Calculated properties

r²SCAN+rVV10 run on model SiOCH: methylated a-SiO2, 2.8 Si-CH3 nm⁻², 1.4 OH nm⁻², reaction C3H9Si* + NH3 → C3H11NSi + H* at a full inhibitor layer of (dimethylamino)trimethylsilane (bound by SiMe3(NMe2) + H* → SiC3H9* + C2H7N; 0.7 per nm²), 1.45 nm² surface unit cell (remark: one patch of a glass that a learned potential made; the slab may have a lower form) finished: Bader charge of the reacting O atom at the transition state = -1.61 e, Bader charge of the reacting Si atom at the transition state = 2.99 e, Bader charge of the reacting N atom at the transition state = -1.34 e, Bader charge of the reacting H atom at the transition state = 0.50 e